Relaxed structures from a DFT study of N on O's site next to Sc on Hf's site in HfO2 (P21/c); on the O site with 4 Hf at a mean 2.20 Å

They can include metastable forms, forms that only their symmetry keeps from distorting, and reference structures, such as a clean host or a free molecule. Many lattices were held, and may come from another functional. Learned potentials proposed many of the starting structures, and made any amorphous part.

A supercell with the defect (47 Hf, 1 N, 95 O and 1 Sc atoms, charge -1, net moment 1 μB), relaxed in HSE06:
144
Lattice="-4.2489 10.3633 -5.2169 4.2489 10.3633 5.2169 11.0918 -5.1816 -5.2374" pbc="T T T"
Hf 7.734 5.439 -8.921
O 6.158 6.526 -7.935
O 6.643 3.849 -7.691
O 6.655 9.029 -7.729
O 8.486 11.231 -7.051
O 8.48 0.874 -7.047
O 3.363 6.055 -7.03
O 8.486 6.063 -7.017
Hf 5.093 10.152 -6.762
Hf 5.081 4.962 -6.745
Hf 7.303 2.372 -6.314
Hf 2.191 7.558 -6.305
Hf 7.301 7.558 -6.307
O -1.161 8.602 -6.056
O 9.02 -1.717 -6.038
O 3.904 3.461 -6.019
O 9.018 3.461 -6.035
O 3.913 8.644 -6.032
O 9.018 8.647 -6.032
O 10.85 1.254 -5.356
O 10.853 6.435 -5.352
O 5.743 11.625 -5.351
O 10.85 11.573 -5.354
O 10.867 -3.926 -5.326
O 5.737 1.258 -5.342
O 0.633 6.43 -5.336
O 5.734 6.437 -5.335
O 0.631 11.616 -5.339
O 6.21 3.925 -5.099
O 1.112 9.108 -5.106
O 6.216 9.11 -5.118
O 8.049 1.718 -4.428
O 2.934 6.906 -4.419
O 8.035 6.909 -4.42
O -2.164 12.094 -4.418
O 2.936 12.084 -4.424
O 8.042 12.072 -4.44
Hf 9.769 -2.385 -4.16
Hf 9.768 2.807 -4.151
Hf 9.762 7.988 -4.151
Hf 4.66 13.167 -4.153
Hf 4.644 2.803 -4.139
Hf -0.474 7.993 -4.148
Hf 4.651 7.99 -4.145
Hf -0.458 13.173 -4.144
Hf 9.764 13.185 -4.143
Hf 6.876 0.215 -3.703
Hf 11.989 0.216 -3.715
Hf 1.754 5.398 -3.695
Hf 6.868 5.397 -3.696
Hf 11.985 5.405 -3.715
Hf 1.758 10.578 -3.696
Hf 6.873 10.584 -3.71
Hf 11.982 10.584 -3.723
Hf 6.874 15.763 -3.701
O 8.595 -0.87 -3.426
O 3.477 4.316 -3.418
O 8.585 4.308 -3.425
O -1.623 9.505 -3.408
O 3.481 9.497 -3.424
O 8.59 9.494 -3.423
O 3.488 14.676 -3.434
O 8.579 14.672 -3.403
O 5.314 1.334 -2.732
O 10.428 1.336 -2.745
O 0.19 6.524 -2.73
O 5.304 6.518 -2.728
O 10.379 6.52 -2.745
O 0.198 11.701 -2.725
O 5.308 11.695 -2.736
O 10.425 11.694 -2.734
O 5.309 16.882 -2.733
O 5.792 -1.336 -2.507
O 5.78 3.846 -2.497
O 10.896 3.85 -2.515
O 0.671 3.863 -2.494
O 0.68 9.032 -2.498
O 5.785 9.025 -2.507
O 10.897 9.029 -2.515
O 0.674 14.208 -2.501
O 5.788 14.206 -2.506
O 12.68 6.083 -1.863
O 2.511 0.865 -1.806
O 7.618 0.869 -1.819
O 7.606 6.042 -1.808
O 2.497 6.05 -1.813
O 2.502 11.226 -1.811
O 7.617 11.237 -1.822
O 2.502 16.387 -1.817
Hf 4.219 -0.224 -1.536
Hf -0.897 4.966 -1.529
Hf 4.213 4.963 -1.528
Hf 9.336 4.967 -1.542
Hf -0.896 10.143 -1.527
Hf 4.22 10.143 -1.533
Hf 9.333 10.149 -1.542
Hf -0.889 15.323 -1.526
Hf 4.217 15.327 -1.539
Hf 1.314 2.357 -1.086
Hf 6.442 2.373 -1.09
Hf 11.598 2.391 -1.095
Hf 1.327 7.558 -1.086
Hf 6.434 7.555 -1.088
Hf 11.547 7.555 -1.106
Hf 1.33 12.736 -1.085
Hf 6.438 12.733 -1.086
Hf 1.307 17.935 -1.114
O 3.044 3.459 -0.813
O 8.162 3.456 -0.817
O 13.304 3.461 -0.801
O 3.054 8.63 -0.821
O 8.158 8.64 -0.818
O 3.054 13.814 -0.821
O 4.878 6.433 -0.119
O 9.983 6.44 -0.127
O 4.873 11.613 -0.127
O 0.237 3.925 0.113
O 5.356 3.922 0.106
O 10.472 3.932 0.099
O 0.23 9.101 0.106
O 5.352 9.107 0.102
O 10.459 9.115 0.101
O 0.246 14.268 0.114
O 5.355 14.285 0.109
N 0.364 19.395 0.213
O 2.066 6.9 0.795
O 7.181 6.91 0.799
O 12.292 6.902 0.783
O 2.072 12.091 0.79
O 7.179 12.081 0.795
O 2.063 17.271 0.796
Hf 3.781 8.005 1.092
Hf 8.899 7.993 1.071
Hf 3.79 13.173 1.078
Hf 6.012 5.398 1.522
Hf 5.991 10.572 1.536
O 2.614 4.309 1.799
O 2.587 9.493 1.753
O 7.735 9.503 1.79
O 2.613 14.679 1.797
O 4.436 6.51 2.485
O 4.471 11.737 2.475
O 4.933 9.024 2.7
Sc 3.293 10.204 3.616
